Task: estimate the DFT-HSE06 result for orthorhombic Rb2Au2SeS [Amm2, No. 38].
Answer: computed bandgap energy 2.78 eV

Q: What does r2SCAN+rVV10 shifted to the HSE06 gap give for orthorhombic C4H14F5N2Sc [Ibam, No. 72]?
A: The refractive index at 589 nm for light polarized along a is 1.52, the real part of the refractive index for E ∥ b at 589 nm is 1.52 and the n (E ∥ c, λ = 589 nm) is 1.51.

Q: What does DFT-r2SCAN give for LaCoPdAs2 [P4/nmm]?
A: The magnetic moment per atom is 0.00 μ_B/atom.

Task: estimate the r2SCAN+rVV10 result for Cd(C4H3N2Cl)2(SCN)2 [P-1].
Answer: average Bader volume per Cd atom 15.5 Å³, average Bader volume per C atom 9.4 Å³, average Bader volume per N atom 16.4 Å³, average Bader volume per H atom 5.7 Å³, average Bader volume per S atom 29.3 Å³ and average Bader volume per Cl atom 30.1 Å³

Task: estimate the DFT-r2SCAN result for rhombohedral Ti-Rh-Ga compound Ti3Rh3Ga2 [R3m, No. 160].
Answer: DOS at the Fermi level 0.15 per eV per atom

Task: estimate the DFT-r2SCAN result for SrCu3Sn2 [C2/m].
Answer: wavelength of the dip in reflectivity 410 nm and reflectivity at the dip 45 %

Task: estimate the r2SCAN+U+rVV10 result for monoclinic lead manganese indium bromide Pb2MnInBr8 [P2/m, No. 10].
Answer: E_form -0.98 eV/atom

Q: What does DFT-r2SCAN give for monoclinic lanthanum gallium nitride La4Ga2N [C2/m, No. 12]?
A: The closest La–N contact distance is 2.59 angstrom and the Ga–Ga nearest-neighbor distance is 2.68 angstrom.